According to transition-state theory on rev-vdW-DF2//r²SCAN+rVV10, the reaction [C3H3N2]H* + HfCl4 → [C3H3N2]HfCl3* + HCl at a full inhibitor layer of imidazole (bound by imidazole + OH* → C3H3N2* + H2O; 3.3 per nm²) on amorphous HfO2 with 6.7 OH per nm² (1.19 nm² cell, gas at 10 Pa) (remark: not checked against measurements; an unconfirmed saddle; one patch of a glass that a learned potential made; with estimated vibrations) has a base-10 logarithm of the unimolecular rate constant from the adsorbed state in s⁻¹ at 250 °C of -6.1.